PBEsol0 gives NaRhTe2 in R-3m a theoretical minimum direct band gap of 2.032 eV. GW (G0W0@r²SCAN) predicts that Be4Na4AsP3 in No. 107 (at 9 gigapascals) has a theoretical minimum direct band gap of 2.622 eV. LDA predicts that Cd2Pb2Se3Te in No. 6 has a theoretical minimum direct band gap of 1.125 eV. LDA gives ScLiTe2 in No. 164 a theoretical minimum direct band gap of 1.000 eV. HSE12 predicts that CsK2I2Br in No. 71 has a theoretical minimum direct band gap of 5.036 eV. HSE06 predicts that B5N2P2As in No. 119 has a theoretical minimum direct band gap of 1.104 eV. M08-HX gives AlGa2P3 in No. 119 (at 6 gigapascals) a theoretical minimum direct band gap of 4.503 eV. HSE06 gives AuCuK2O4 in No. 38 a theoretical minimum direct band gap of 2.767 eV.